Task: estimate the r2SCAN ΔSCF on r2SCAN+rVV10 geometries result for a surface O atom (bonded to H and Zn, and to Ga of the adsorbate; 0.6 Å above the adsorbate-free surface's top heavy atom) beside the adsorbed product of the step O-H* + GaCl3 → O-GaCl2* + HCl on ZnO(0001) (wurtzite, hydroxylated, 5.6 bridging OH/nm²) (adsorbate coverage of 0.92 per nm²) (remark: its lab check passed, but had no case like this; the slab has an unscreened polarization field; the product may have lower forms).
Answer: final-state (screening) part of the O 1s shift (relative to the substrate's own line) 1.26 eV

Q: What does PBEsol ΔSCF on HSE06 geometries give for an O atom (bonded to 2 Al at 1.70 to 1.76 Å with an angle of 145°; 4.4 Å from the defect's centre; 5.5 Å into the amorphous Al2O3 from the other interface) at an O vacancy (charge 0; 4.2 Å into the amorphous Al2O3 from the interface) in a stack of non-crystalline HfO2 layer over a non-crystalline Al2O3 underlayer (remark: atoms' shifts narrowly missed their lab check; one small model of the interface)?
A: The final-state (screening) part of the O 1s shift (relative to the mean line inside the amorphous Al2O3 without the defect) is 0.02 eV.